BEEF-vdW run on ZnGaSnBi3 (space group #44) finished: energy of formation = 0.06 eV per atom
LDA run on NaLiZnTe2 (space group #119) finished: energy of formation = -0.70 eV per atom
PBEsol run on Ca2BiI (space group #156) finished: energy of formation = -1.20 eV per atom
HSE06 run on V7Co (space group #139) finished: energy of formation = -0.03 eV per atom